{"formula": "trigonal SrCaZn₂Si₂ (112̄0) surface", "sg": "P3̄m1, trigonal", "case": "slab thickness = 10.5 Å", "xc": "HISS", "remark": "doubtful: it includes the strain energy of another functional's geometry", "γ_surf [J/m²]": 1.13}
{"formula": "orthorhombic Zr₃TaSi₂", "sg": "Fmm2, orthorhombic", "case": "neutral V_Ta, 36 atoms per supercell", "xc": "HSE12", "near-Fermi-level density of states (DOS, window half-width ≈ 0.4 eV) [states/eV per atom]": 0.367}
{"formula": "monoclinic Hf₂Ti₂N₃ (001) surface", "sg": "C2/m, monoclinic", "case": "slab thickness = 15.2 Å", "xc": "optB88-vdW", "remark": "doubtful: it includes the strain energy of another functional's geometry", "γ_surf [J/m²]": 2.35}
{"formula": "tetragonal KNaGdTaO₅", "sg": "P4/nmm, tetragonal", "xc": "r2SCAN", "maximum local spin moment [Bohr magnetons]": 6.746}
{"formula": "SmSeO3Cl", "sg": "Pnma", "case": "(010) surface, 3.6 Å film", "xc": "HISS", "magnetization M [μB per atom]": 0.83}
{"formula": "hexagonal YFBr₂", "sg": "P6₃/mmc, hexagonal", "case": "ultrathin sheet, 1-layer-thick film", "xc": "LDA", "electron affinity χ [eV]": 3.89}
{"formula": "Cs2IrClBr5", "sg": "I4mm", "case": "(100) surface, 14.7 Å film", "xc": "r2SCAN", "maximum local spin moment [Bohr magnetons]": 0.643}
{"formula": "Cs2TlMnCl6", "sg": "Fm-3m", "xc": "r2SCAN", "a-axis lattice constant [Å]": 10.69, "ρ [g/cm³]": 4.008, "⟨d_NN⟩ [Å]": 2.745, "shortest nearest-neighbor distance [Å]": 2.421}
{"formula": "Nb2WAlC2", "sg": "P3m1", "case": "Mo substituting for W (3-fold site), 1 in 8", "xc": "PET-OMat-S (machine-learned potential)", "ΔE_sub [eV]": -0.36}
{"formula": "triclinic Cd₂ZnTe₃", "sg": "P1, triclinic", "case": "Cu_Zn (site 2 of 2), 1 in every 4 substituted", "xc": "r2SCAN", "calculated maximum bandgap in the neighbourhood of the Fermi energy [eV]": 1.141, "calculated electronic gap between occupied and empty levels [eV]": 0.000}
{"formula": "monoclinic ordered Hf₀.₇₅Ti₀.₂₅O₂", "sg": "Pm, monoclinic", "xc": "PBE0", "calculated maximum bandgap in the neighbourhood of the Fermi energy [eV]": 4.740, "calculated electronic gap between occupied and empty levels [eV]": 4.740}
{"formula": "tetragonal MgLa₂Pt₃Sn₄", "sg": "P4̄m2, tetragonal", "case": "neutral V_Pt (4-fold site), 30 atoms per supercell", "xc": "r2SCAN", "near-Fermi-level density of states (DOS, window half-width ≈ 0.4 eV) [states/eV per atom]": 0.381}
{"formula": "triclinic ordered BaSe₁.₅S₀.₅", "sg": "P1, triclinic", "case": "N_S, 25% N doping", "xc": "r2SCAN", "total spin moment m_s of the cell [Bohr magnetons]": 1, "maximum local spin moment [Bohr magnetons]": 0.575}
{"formula": "trigonal Pb₂SnSeTe₂", "sg": "P3m1, trigonal", "case": "neutral Se_Te (next to 3 Pb and 3 Sn), 24-atom cell, μ_i = μ_i(pure element)", "xc": "rSCAN", "remark": "doubtful: it includes the strain energy of another functional's geometry", "energy of formation [eV]": -0.29}
{"formula": "hexagonal BaPtTe (112̄0) surface", "sg": "P6₃/mmc, hexagonal", "case": "slab thickness = 9.2 Å", "xc": "PBEsol", "γ_surf [J/m²]": 0.62}
{"formula": "tetragonal CsNi₂F₆", "sg": "I4₁/amd, tetragonal", "case": "neutral V_F, 36-atom cell, μ_i = μ_i(pure element)", "xc": "r2SCAN", "energy of formation [eV]": 2.77}
{"formula": "monoclinic CaLa₂HfO₆", "sg": "P2₁/c, monoclinic", "case": "Ag_Ca, 1 in every 4 substituted", "xc": "SCAN+rVV10", "total spin moment m_s of the cell [Bohr magnetons]": 1, "maximum local spin moment [Bohr magnetons]": 0.459}
{"formula": "triclinic AuTeH", "sg": "P1̄, triclinic", "xc": "rVV10", "a-axis lattice constant [Å]": 4.120, "b-axis length [Å]": 6.592, "lattice constant c [Å]": 6.674}
{"formula": "tetragonal NbCr₂", "sg": "I4₁/amd, tetragonal", "xc": "r2SCAN", "a-axis lattice constant [Å]": 4.874, "lattice constant c [Å]": 6.909, "ρ [g/cm³]": 7.968, "⟨d_NN⟩ [Å]": 2.577, "average nearest-neighbor distance around Nb (CN = 16) [Å]": 2.892, "expt.": "NbCr2 (Fd-3m): density 7.76 g/cm³"}
{"formula": "karelianite (V₂O₃)", "case": "(101̄1)-oriented surface, slab thickness = 4.0 Å", "xc": "r2SCAN", "near-Fermi-level density of states (DOS, window half-width ≈ 0.2 eV) [states/eV per atom]": 0.251, "spin polarization near the Fermi level [%]": 99.31, "maximum local spin moment [Bohr magnetons]": 1.319}
{"formula": "CaZrMn4Si4", "sg": "P4/mmm", "case": "Ta substituting for Zr, 1 in 4", "xc": "PBEsol", "near-Fermi-level density of states (DOS, window half-width ≈ 0.4 eV) [states/eV per atom]": 0.571, "spin polarization near the Fermi level [%]": 3.88, "total spin moment m_s of the cell [Bohr magnetons]": 29.61, "maximum local spin moment [Bohr magnetons]": 1.892}
{"formula": "Chevrel phase CaMo₆S₈", "case": "I_S (next to 1 Ca and 3 Mo), 12.5% I doping", "xc": "r2SCAN", "near-Fermi-level density of states (DOS, window half-width ≈ 0.4 eV) [states/eV per atom]": 0.404}
{"formula": "RaSrCdSb2", "sg": "Cmc21", "xc": "HSE06", "calculated smallest valence-to-conduction band gap at the same k-point [eV]": 1.006}
{"formula": "orthorhombic Nb₂W₂Mo (110) surface", "sg": "Fmm2, orthorhombic", "case": "slab thickness = 5.2 Å", "xc": "AM05", "work function φ [eV]": 3.61}
{"formula": "BaPdGe", "sg": "P213", "case": "(110) surface, 14.3 Å film", "xc": "HISS", "calculated bandgap [eV]": 0.00}
{"formula": "CrIr5", "sg": "Cmmm", "case": "(010) surface, 5.7 Å film", "xc": "r2SCAN", "remark": "doubtful", "work function φ [eV]": 5.23}
{"formula": "tetragonal CoPt₄Pd", "sg": "P4/mmm, tetragonal", "xc": "PET-OMat-S (machine-learned potential)", "elastic modulus C44 [GPa]": 74.08, "Poisson's ratio from the Hill-averaged bulk and shear moduli": 0.351, "polycrystalline longitudinal elastic wave velocity v_l [km s⁻¹]": 4.075, "transverse wave speed c_T in a polycrystalline solid [km s⁻¹]": 1.950, "Debye characteristic temperature from elastic data [K]": 265.9}
{"formula": "trigonal Sr₃HfFeRuO₉", "sg": "P3m1, trigonal", "xc": "SevenNet-0 (machine-learned potential)", "remark": "doubtful: the cell and its end members may not have kept one structure", "alloy formation enthalpy from the P3̄m1 parent compounds Sr₃HfFe₂O₉ and Sr₃HfRu₂O₉ [meV/atom]": -64.16}
{"formula": "Mn3FeB4", "sg": "Pm", "case": "Cr substituting for Fe, 1 in 4", "xc": "SevenNet-0 (machine-learned potential)", "ΔE_sub [eV]": -0.51}
{"formula": "Mg2CdZn2S5", "sg": "I-4m2", "xc": "r2SCAN+D3(BJ)-ATM", "hole conductivity effective mass (directional harmonic mean) [m0]": 0.593}
{"formula": "trigonal BaCa₂RuFe₂O₉", "sg": "P3m1, trigonal", "xc": "HSEsol", "near-Fermi-level density of states (DOS, window half-width ≈ 0.4 eV) [states/eV per atom]": 0.074, "spin polarization near the Fermi level [%]": 89.24, "maximum local spin moment [Bohr magnetons]": 3.879}
{"formula": "cotunnite PbCl2", "sg": "Pnma", "xc": "GW (G0W0@r2SCAN)", "calculated bandgap [eV]": 4.50, "expt.": "band gap 4.86 eV (orthorhombic, 5 K, from n=1 and n=2 excitons, assumed hydrogenic, exciton series)"}